First-principles data

When an As(i) center in cristobalite-like GeSe2 in I-42d is calculated with DFT-HSE06 (remark: this charge state isn't settled), the distance from the As atom to its nearest neighbour, Se (charge +3) is 2.63 Å, the distance from the As atom to its nearest neighbour, Se (charge +2) is 2.61 Å and the distance from the As atom to its nearest neighbour, Se (charge +1) is 2.38 Å. We ran DFT-HSE06 on an As(i) center in orthorhombic Sb2Se3 and found that its distance from the As atom to its nearest neighbour, Se (charge +3) is 2.33 Å, its distance from the As atom to its nearest neighbour, Se (charge +1) is 2.38 Å, its distance from the As atom to its nearest neighbour, Se (charge -1) is 2.32 Å and its distance from the As atom to its nearest neighbour, Se (charge -3) is 2.46 Å.